Simulation summary

With r²SCAN+rVV10, we obtain for a free-standing ($\bar{1}$01) slab of monoclinic (P21/c) Hf$_{0.5}$Zr$_{0.5}$O$_2$ with 4 cation layers (Hf and Zr in alternate planes, bare) (remark: not checked against measurements; the film left that phase as it relaxed, and what it became depends on the search) a layer-averaged bond length for cation layer 1 (layer 1 outermost, both faces averaged) of 2.051 Å and a layer-averaged bond length for cation layer 2 (layer 1 outermost, both faces averaged) of 2.162 Å.
Calculations on an unsupported (011) nanosheet comprising 8 cationic layers of orthorhombic Pca21-ZrO$_2$ (polar axis c, at -1.5% biaxial strain, bare, faces named by its polarization as cut) with r²SCAN+rVV10 (remark: not checked against measurements; the film left that phase as it relaxed, and what it became depends on the search) yield an average bond length d$_{avg}$ in cation layer 1 counted from the face on the positive side of the polarization of 2.112 Å, an average bond length d$_{avg}$ in cation layer 2 counted from the face on the positive side of the polarization of 2.140 Å, an average bond length d$_{avg}$ in cation layer 3 counted from the face on the positive side of the polarization of 2.124 Å, an average bond length d$_{avg}$ in cation layer 4 counted from the face on the positive side of the polarization of 2.131 Å, an average bond length d$_{avg}$ in cation layer 5 counted from the face on the positive side of the polarization of 2.131 Å and an average bond length d$_{avg}$ in cation layer 6 counted from the face on the positive side of the polarization of 2.124 Å.
Calculations on the 8-cation-layer unsupported (101) slab of polar Pmn2_1 HfO$_2$ (indexed on a 3.4 × 5.1 × 3.8 Å cell, bare, faces named by its polarization as cut) with r²SCAN+rVV10 (remark: not checked against measurements; the film left that phase as it relaxed, and what it became depends on the search) yield an average bond length d$_{avg}$ in cation layer 1 counted from the face on the positive side of the polarization of 2.033 Å, an average bond length d$_{avg}$ in cation layer 2 counted from the face on the positive side of the polarization of 2.088 Å, an average bond length d$_{avg}$ in cation layer 3 counted from the face on the positive side of the polarization of 2.118 Å, an average bond length d$_{avg}$ in cation layer 4 counted from the face on the positive side of the polarization of 2.122 Å, an average bond length d$_{avg}$ in cation layer 5 counted from the face on the positive side of the polarization of 2.129 Å and an average bond length d$_{avg}$ in cation layer 6 counted from the face on the positive side of the polarization of 2.129 Å.